Simulation summary

DFT (r2SCAN) gives Y₃Al₂Ge₄ (space group P1̄) a volume of 20.8 Å³ per atom.